{"compound": "AlB3P4", "space_group": "P-43m", "method": "PBE", "hole mass (harmonic mean over directions) [m_e]": 0.296}
{"compound": "BST50", "space_group": "I4mm", "system": "+3% uniaxial strain along [100]", "method": "PBEsol", "hole mass (harmonic mean over directions) [m_e]": 1.176, "energy relative to the unstrained cell [meV/atom]": 8.916, "uniaxial stress, positive in tension [GPa]": 7.927}
{"compound": "ZnCd6S7", "space_group": "Cm", "method": "PBEsol", "hole mass (harmonic mean over directions) [m_e]": 0.291}
{"compound": "ScGe2SbTe5", "space_group": "P3m1", "system": "+0.75% biaxial strain in the (0001) plane", "method": "rev-vdW-DF2", "hole mass (harmonic mean over directions) [m_e]": 0.128, "energy relative to the unstrained cell [meV/atom]": 0.770, "mean in-plane stress, positive in tension [GPa]": 0.596}
{"compound": "SBr", "space_group": "Aea2", "method": "rev-vdW-DF2", "remark": "doubtful", "hole mass (harmonic mean over directions) [m_e]": 0.995}
{"compound": "AlInScN3", "space_group": "Imm2", "system": "+2.4% uniaxial strain along [001]", "method": "PBEsol", "hole mass (harmonic mean over directions) [m_e]": 0.514, "energy relative to the unstrained cell [meV/atom]": 6.142, "uniaxial stress, positive in tension [GPa]": 7.773}
{"compound": "yttrium oxyorthogermanate", "space_group": "C2/c", "system": "-2.4% biaxial strain in the (100) plane", "method": "PBEsol", "remark": "doubtful", "hole mass (harmonic mean over directions) [m_e]": 2.799}
{"compound": "InScN2", "space_group": "Cm", "method": "PBE", "remark": "doubtful", "hole mass (harmonic mean over directions) [m_e]": 0.623}